DFT results

A neutral O interstitial in Li16Nb2N8O (R-3) (27-atom cell, from the pure elements) was studied in AM05 (remark: doubtful: it includes the strain energy of another functional's geometry), where its defect formation energy equals -0.6 eV. Neutral antisite Sb on the Al sublattice (site 2 of 3) in Ga3Al3As5Sb (P1, No. 1) (pure-element reservoirs, 24-atom supercell) was studied in MACE-MPA-0 (machine-learned potential), where its defect formation energy equals 1.6 eV. A neutral Si vacancy in LaRu2Si2 (I4/mmm) (25-atom cell, from the pure elements) was studied in PET-OMat-S (machine-learned potential), where its defect formation energy equals 4.4 eV. The neutral Li self-interstitial in bcc Li (pure-element reservoirs, 54-atom supercell) was studied in PET-OMat-S (machine-learned potential), where its defect formation energy equals 0.7 eV. Within r2SCAN, a neutral vacancy on the Zr sublattice in hexagonal Laves phase ZrAl2 (36-atom supercell, Al-rich conditions) (remark: doubtful: the reference from which the result counts may be unsound) is found to have a defect formation energy of 1.3 eV. Neutral antisite Si on the Ge sublattice (site 2 of 5) in SnSi4Ge5 (Imm2, No. 44) (pure-element reservoirs, 30-atom supercell) was studied in LDA (remark: doubtful: it includes the strain energy of another functional's geometry), where its defect formation energy equals 0.1 eV. Within PBEsol, neutral antisite Ti on the Hf sublattice in HfTiN (Cmmm, No. 65) (pure-element reservoirs, 24-atom supercell) is found to have a defect formation energy of 0.1 eV. Within MACE-MPA-0+D3(BJ) (machine-learned potential), a neutral S vacancy (site 4 of 5) in Hf3ZrS5Se3 (Pm) (24-atom cell, from the pure elements) is found to have a defect formation energy of 3.8 eV. Within PET-OMat-S+D3(BJ) (machine-learned potential), a neutral S-on-Sn antisite (site 3 of 4) in Sn4SSe7 (Pm) (24-atom cell, from the pure elements) is found to have a defect formation energy of 2.3 eV. Within PET-OMat-S (machine-learned potential), neutral antisite W on the Mo sublattice in WMoGe2Si2 (C2/m, No. 12) (pure-element reservoirs, 36-atom supercell) is found to have a defect formation energy of 0.5 eV. A neutral vacancy on the Zn sublattice in sphalerite (ZnS) (32-atom supercell, Zn-rich conditions) was studied in PBE (remark: doubtful: it includes the strain energy of another functional's geometry), where its defect formation energy equals 3.7 eV. A neutral Tl-on-Pd antisite (12-fold site) in Pd5TlAs (P4/mmm) (28-atom cell, from the pure elements) was studied in PET-MAD-S 1.6 (machine-learned potential), where its defect formation energy equals 1.7 eV. Within r2SCAN, a neutral vacancy on the O sublattice in calcite CaCO3 (pure-element reservoirs, 30-atom supercell) is found to have a defect formation energy of 5.0 eV. In the lab, Ir (Fm-3m) shows a vacancy formation energy of 1.97 eV. A neutral Ir vacancy in fcc Ir (Fm-3m, No. 225) (pure-element reservoirs, 27-atom supercell) was studied in MEAM (force field), where its defect formation energy equals 3.5 eV. A neutral Cs vacancy in Cs2NaBiF6 (P4/mmm) (30-atom cell, from the pure elements) was studied in SevenNet-0 (machine-learned potential), where its defect formation energy equals 4.1 eV. Within SevenNet-l3i5+D3(BJ) (machine-learned potential), a neutral vacancy on the As sublattice in Al2AsSb (R3m, No. 160) (pure-element reservoirs, 28-atom supercell) is found to have a defect formation energy of 2.9 eV. Within r2SCAN+rVV10, neutral antisite In on the Sc sublattice (site 1 of 2) in Sc4In3N7 (C2/m, No. 12) (pure-element reservoirs, 28-atom supercell) (remark: doubtful: it includes the strain energy of another functional's geometry) is found to have a defect formation energy of 4.5 eV. A neutral W vacancy in NbWS2Se2 (P3m1) (24-atom cell, from the pure elements) was studied in SevenNet-0 (machine-learned potential) (remark: doubtful: it includes the strain energy of another functional's geometry), where its defect formation energy equals 3.4 eV. Within r2SCAN, a neutral vacancy on the La sublattice in LaCo2Ge (R-3m, No. 166) (pure-element reservoirs, 32-atom supercell) is found to have a defect formation energy of 3.8 eV. A neutral vacancy on the Zn sublattice in Zn4SnSiO8 (I-4, No. 82) (pure-element reservoirs, 28-atom supercell) was studied in PBEsol, where its defect formation energy equals 6.2 eV. Within revTPSS, a neutral Si interstitial in 6R-CaSi2 (R-3m) (24-atom cell, Ca-rich) (remark: doubtful: it includes the strain energy of another functional's geometry) is found to have a defect formation energy of 2.4 eV. Within SevenNet-l3i5 (machine-learned potential), a neutral F interstitial defect in Ge3N4 (I-43d, No. 220) (pure-element reservoirs, 28-atom supercell) is found to have a defect formation energy of 1.0 eV. Neutral antisite Se on the S sublattice in PdSeS (P21/c, No. 14) (pure-element reservoirs, 24-atom supercell) was studied in PBEsol, where its defect formation energy equals 0.1 eV. Within RPBE, a neutral vacancy on the O sublattice (next to 1 Ge and 2 Si) in GeSiO4 (Cmmm, No. 65) (biaxially strained by -1.5% in the (001) plane (tetragonal {001}), cell of 24 atoms, relative to the elemental phases) (remark: doubtful: it includes the strain energy of another functional's geometry) is found to have a defect formation energy of 3.8 eV.